Calculated properties

An O atom (bonded to 1 Ga at 1.85 Å, 1 Zn at 1.96 Å and 1 In at 2.17 Å; 2.3 Å into the amorphous InGaZn4O7 from the interface) in a stack of amorphous HfO2/amorphous InGaZn4O7 heterostructure was studied in r2SCAN ΔSCF on HSE06 geometries (remark: atoms' shifts narrowly missed their lab check; one small model of the interface), where its ΔBE(O 1s) vs. the amorphous InGaZn4O7 interior mean equals 0.04 eV.
An O atom (bonded to 2 Si at 1.61 Å with an angle of 152°; 2.2 Å from the defect's centre; 2.2 Å into the amorphous SiO2 from the interface) at an O vacancy (charge 0; 0.2 Å into the amorphous SiO2 from the interface) in a stack of SiO2-on-silicon system with (110) substrate orientation was studied in PBEsol ΔSCF on HSE06 geometries (remark: atoms' shifts narrowly missed their lab check; one small model of the interface), where its oxygen 1s binding energy minus its average over the interior of the amorphous SiO2 lacking the defect equals -0.35 eV, its O 1s ΔBE (initial-state part, ref. mean BE inside a-SiO2 without the defect) equals 0.18 eV and its O 1s CLS, screening part (ref. mean line inside defect-free a-SiO2) equals -0.53 eV.
An O atom (neighbours Zn at 1.91 Å (which has 4 O), Ga at 1.97 Å (5 O), In at 2.10 Å (5 O); 3.74 Å from the defect) at an O vacancy holding one H (charge -1; as H on metal; the missing O was bonded to 2 In and 2 Ga; nearest metals Ga at 2.1 Å, In at 2.4 Å, Ga at 2.4 Å, In at 2.8 Å and In at 3.2 Å) in InGaZnO4 (amorphous, quench rate = 270 K/ps) was studied in HSE06 ΔSCF on r2SCAN geometries (remark: not checked against measurements; a learned potential made the glass; it may ionize in a larger cell; metals trap two of the electrons, and in HSE06 such forms are almost never as stable as charge +1; includes a lasting rearrangement of the glass; without the cell's charged background, about 0.2 eV higher per unit of positive charge), where its core-electron binding energy shift ΔCEBE of O 1s from the O mean in the defect-free film equals -0.60 eV.
An O atom (in HO2; bonded to O, and to 2 Hf of the surface) of reacted H2O2 (split into HO2 (on Hf) and H (on O)) on bare monoclinic HfO2(-111) (coverage 0.76 per nm²) was studied in PBEsol ΔSCF on r2SCAN+rVV10 geometries (remark: not checked against measurements; other products may be lower; less sure, as electrons probably drifted into a level that the hole pulls down), where its O 1s BE shift (ref. O bound to H and O in H2O2 gas) equals -3.52 eV.
An O atom (bonded to 2 Hf at 2.09 to 2.10 Å and 1 Zr at 2.21 Å; 2.5 Å from the defect's centre; 5.5 Å into the orthorhombic Hf0.5Zr0.5O2 from the interface) at an O vacancy (charge +2; 3.0 Å into the orthorhombic Hf0.5Zr0.5O2 from the interface) in a stack of o-phase Hf0.5Zr0.5O2(100) on an amorphous SiO2 layer was studied in HSE06 ΔSCF (remark: atoms' shifts narrowly missed their lab check; one small model of the interface; the alloy is an ordered stand-in), where its core-level O 1s binding-energy shift (relative to the mean line inside the orthorhombic Hf0.5Zr0.5O2 without the defect) equals 0.53 eV.
An O atom (bonded to H and C, and to Al of the surface) of intact adsorbed MeOH on adsorbate-free Al (111) facet (coverage 0.91 per nm²) was studied in RPBE ΔSCF on r2SCAN+rVV10 geometries (remark: not checked against measurements), where its core-level O 1s binding-energy shift (relative to O bonded to H and C in gaseous MeOH, after adding the adsorbate-free surface's work function) equals -1.08 eV.
Cl on O's site next to interstitial H in alpha-Al2O3 (R-3c) (charge +2, atom: O with 1 H at 0.99 Å and 3 Al at 1.86 to 2.10 Å, 1.0 Å from the defect) was studied in r2SCAN ΔSCF (remark: such values missed their lab check), where its change in oxygen 1s binding energy from its perfect-crystal value equals 2.27 eV, its initial-state term of ΔEB(O 1s) (defective minus perfect crystal) equals 2.01 eV and its screening contribution to the O 1s binding-energy shift with respect to the pristine crystal equals 0.26 eV.
Within HSE06 ΔSCF on r2SCAN+rVV10 geometries, an O atom (in C6H15O3Si; bonded to C and Si; accepting an H bond from O) of the adsorbed product of the step O-H* + Si(OEt)4 → O-Si(OEt)3* + EtOH on am-SiO2 with a surface OH concentration of 4.1 per nm² (coverage 0.69 per nm²) (remark: not checked against measurements; one small patch, and a learned potential made the glass; the surface is metastable, as it has a lower form; the product may have lower forms) is found to have an O 1s CLS (ref. O bonded to C and Si in Si(OEt)4 gas) of 0.60 eV.
An O atom (bonded to S, and to Ti of the surface) of intact adsorbed MeSO3H on clean (100) surface of TiN (coverage 0.86 per nm²) was studied in PBEsol ΔSCF on r2SCAN+rVV10 geometries (remark: not checked against measurements; at best metastable, as a reacted form is lower), where its core-level O 1s binding-energy shift (relative to O bonded to S in gaseous MeSO3H, after adding the adsorbate-free surface's work function) equals -1.57 eV.
An O atom (bonded to 1 O at 1.44 Å and 3 Hf at 2.29 to 2.32 Å; 1.4 Å from the defect's centre; 3.2 Å into the amorphous HfO2 from the interface) at an O dangling bond (backed by one Hf) (charge +1; 2.4 Å into the amorphous HfO2 from the interface) in a stack of non-crystalline HfO2 on top of a single MoS2 monolayer was studied in r2SCAN ΔSCF on HSE06+D3(BJ) geometries (remark: atoms' shifts narrowly missed their lab check; one small model of the interface; atoms move off their sites), where its O 1s core-level shift (CLS) referenced to the same atom in the defect-free cell equals 3.06 eV.
An O atom (neighbours Zn at 1.87 Å (which has 4 O), Zn at 1.94 Å (5 O), Zn at 2.03 Å (6 O), Ga at 2.04 Å (5 O)) in amorphous phase of In-Ga-Zn-O with 1:1:4 cation stoichiometry (defect-free, quenched sample 3) was studied in r2SCAN ΔSCF (remark: not checked against measurements; a learned potential made the glass), where its core-electron binding energy shift ΔCEBE of O 1s from the O mean in the defect-free film equals -0.37 eV.
Within PBEsol ΔSCF on r2SCAN+rVV10 geometries, an O atom (in ClMoO2; bonded to Mo; accepting an H bond from O; one of 2 alike) of the adsorbed product of the step O-H* + MoO2Cl2 → O-MoO2Cl* + HCl on GaN(0001) slab with a mixed top termination of 75% Ga–OH and 25% Ga–H2O (coverage 0.95 per nm²) (remark: not checked against measurements; the slab has an unscreened polarization field; the surface is metastable, as it has a lower form; the product may have lower forms) is found to have an O 1s XPS chemical shift referenced to the O atom bonded to Mo in the free MoO2Cl2 molecule of -3.42 eV.